DFT results

MgNbPt2 in P4/mmm was studied in r²SCAN, where its bulk elastic modulus equals 177 GPa.

Within r²SCAN, MgRh<sub>4</sub>Zn<sub>3</sub> in R-3m is found to have a d<sub>NN</sub>(Rh–Zn) of 2.56 angstrom and a d<sub>NN</sub>(Mg–Rh) of 2.62 angstrom.

Within r²SCAN, Y<sub>4</sub>Rh in I4<sub>1</sub>/amd is found to have a plasma energy of 1.88 eV, a Fermi velocity v<sub>F</sub> (rms) of 2.08 ×10⁵ m/s, a ρλ of 31.0 ×10⁻¹⁶ Ω m², a minimum plasma frequency of 1.74 eV, a maximum plasma energy ħω_p of 1.95 eV and a best-axis ρλ of 28.1 ×10⁻¹⁶ Ω m².

Ti<sub>3</sub>Ru<sub>5</sub>P<sub>4</sub> in Pm was studied in r²SCAN, where its Im ε<sub>inter</sub> at ħω = 0.5 eV equals 34, its Im ε<sub>inter</sub> at ħω = 0.75 eV equals 34, its Im ε<sub>inter</sub> at ħω = 1 eV equals 33, its Im ε<sub>inter</sub> at ħω = 1.25 eV equals 31, its Im ε<sub>inter</sub> at ħω = 1.5 eV equals 35 and its Im ε<sub>inter</sub> at ħω = 2 eV equals 29.

AgZn<sub>2</sub>GaSe<sub>4</sub> in I-42m was studied in r2SCAN shifted to the HSE06 gap, where its real part of the refractive index at 589 nm with the electric field perpendicular to c equals 2.86 and its refractive index for 589 nm light polarised parallel to the c-axis equals 2.84.

Within r2SCAN+U, Li5Ni3Sn2O10 in P-1 is found to have a n(O 2p) per atom summed over filled states of 5.2 and a barycentre of the filled part of the O 2p band referenced to the valence band edge E<sub>v</sub> of -2.83 eV.

Within r2SCAN+rVV10, Rb<sub>3</sub>TlU<sub>2</sub>Te<sub>6</sub> in C2/m is found to have an average atomic basin volume of rubidium from Bader analysis of 30.4 Å³, an average atomic basin volume of thallium from Bader analysis of 33.0 Å³, an average atomic basin volume of uranium from Bader analysis of 23.6 Å³ and an average atomic basin volume of tellurium from Bader analysis of 50.0 Å³.

Sr<sub>3</sub>O<sub>2</sub>F in Cmcm was studied in r²SCAN, where its formation energy per atom equals -2.9 eV per atom.

Within r²SCAN, TaRu<sub>3</sub> in P-6m2 is found to have a stiffness matrix element C<sub>11</sub> of 422 GPa, a stiffness matrix element C<sub>12</sub> of 251 GPa, a stiffness matrix element C<sub>13</sub> of 168 GPa, a stiffness matrix element C<sub>33</sub> of 536 GPa and a stiffness matrix element C<sub>44</sub> of 22.2 GPa.

Within r²SCAN, Hf<sub>4</sub>RhAu in P4/mmm is found to have an unscreened Drude plasma frequency ħω_p of 3.90 eV, a minimum Drude plasma frequency over polarization directions of 2.61 eV, a lowest-energy plasmon of 13.39 eV, a solar absorptance α<sub>s</sub> (opaque) of 43 %, a daylight transmittance of a 10 nm film of 23 % and a spectral width of the indefinite-permittivity range of 0.00 eV.

Within r²SCAN, Hf<sub>4</sub>Cr<sub>2</sub>In<sub>5</sub> in P2/m is found to have a ρ × λ (worst axis) of 59.5 ×10⁻¹⁶ Ω m² and a transport spin polarisation of -13 %.

Pb2O3 in P21/c was studied in r²SCAN, where its n(Pb 6s) per atom summed over filled states equals 1.4, its barycentre of the filled part of the Pb 6s band referenced to the valence band edge E<sub>v</sub> equals -6.38 eV, its n(Pb 6p) per atom summed over filled states equals 0.9, its barycentre of the filled part of the Pb 6p band referenced to the valence band edge E<sub>v</sub> equals -3.26 eV, its n(O 2p) per atom summed over filled states equals 4.9 and its barycentre of the filled part of the O 2p band referenced to the valence band edge E<sub>v</sub> equals -2.40 eV.

Within r²SCAN, Ra3AlO5 in I4/mcm is found to have a ρ × λ (worst axis) of 90.7 ×10⁻¹⁶ Ω m² and a transport spin polarisation of -100 %.

Within r²SCAN, SrAu<sub>10</sub>Zn<sub>2</sub> in Fmmm is found to have a d<sub>NN</sub>(Au–Zn) of 2.67 angstrom, a first-neighbor distance r(Au–Au) of 2.74 angstrom and a d<sub>NN</sub>(Sr–Au) of 3.22 angstrom.

NpKCsCl₆ in P-31c was studied in r2SCAN+rVV10, where its electron density-of-states effective mass equals 19 m₀, its effective density of states in the conduction band at 300 K equals 2e+21 cm^-3, its energy distance to the next-lowest conduction band with the same spin orientation equals 0.00 eV, its separation between E<sub>c</sub>↑ and E<sub>c</sub>↓ equals 0.49 eV, its m<sub>h</sub>* equals 28 m₀ and its density-of-states mass m<sub>d</sub>* for holes equals 14 m₀.

LaAl<sub>3</sub>AmO<sub>7</sub> in P2<sub>1</sub> was studied in r²SCAN, where its effective density of states for holes at T = 300 K equals 1.8e+21 cm^-3 and its energy separation to the next valence band of the same spin equals 0.00 eV.

K<sub>3</sub>ZrS<sub>3</sub> in C2/m was studied in r2SCAN+rVV10, where its volume per atom equals 30 Å3/atom.

NaLiWCl6 in P-31c was studied in HSE, where its computed band gap equals 1.4 eV.

Within r2SCAN+rVV10, SrYAgSe<sub>3</sub> in P2<sub>1</sub>/m is found to have an electron density-of-states effective mass of 0.58 m₀, an effective density of states in the conduction band at 300 K of 1.1e+19 cm^-3, an energy separation to the next conduction band of 0.38 eV, a m<sub>h</sub>* of 0.86 m₀, a density-of-states mass m<sub>d</sub>* for holes of 1.6 m₀ and an effective density of states for holes at T = 300 K of 5.1e+19 cm^-3.

Within r²SCAN, Ti<sub>3</sub>Au<sub>2</sub>Al<sub>3</sub> in Pmmm is found to have a d<sub>NN</sub>(Au–Al) of 2.78 angstrom, a d<sub>NN</sub>(Ti–Al) of 2.78 angstrom and a first-neighbor distance r(Ti–Ti) of 2.81 angstrom.

Sc2MgTi in P4/mmm was studied in r²SCAN, where its average Sc Bader charge equals 0.97 e, its average Mg Bader charge equals -0.28 e and its average Ti Bader charge equals -1.65 e.

CsRe<sub>3</sub>S<sub>4</sub>Br<sub>2</sub> in P2<sub>1</sub>/c was studied in r2SCAN+rVV10, where its energy above hull (E<sub>hull</sub>) equals 0.0 meV per atom, its cohesive energy per atom equals 4.96 eV per atom, its D<sub>calc</sub> equals 6.21 g/cm3 and its heat of formation with spin-orbit effects included equals -0.928 eV per atom.

Within r2SCAN+rVV10, BeC<sub>4</sub>O<sub>4</sub>·4H<sub>2</sub>O in Cmcm is found to have an effective mass of electrons of 1.80 m₀.

Hf<sub>12</sub>TiAl<sub>3</sub> in P4/mmm was studied in r²SCAN, where its d<sub>NN</sub>(Hf–Al) equals 3.05 angstrom, its first-neighbor distance r(Hf–Hf) equals 3.05 angstrom and its d<sub>NN</sub>(Hf–Ti) equals 3.07 angstrom.